Simulation summary

Within LDA on r²SCAN+rVV10 geometries, a free-standing (001) slab of polar orthorhombic (Pca21) ZrO2 with 6 cation layers (c as the polar axis, 1×2 supercell of area 53 Å², positive and negative faces capped with 2 OH⁻ and 2 H⁺ respectively, 1 Zr replaced by Ce in the cation layer nearest the negative face) (remark: the same calculation in r2SCAN+rVV10 missed its lab check) is found to have a Ce segregation energy relative to the film centre, negative when favourable of -0.649 eV per Ce.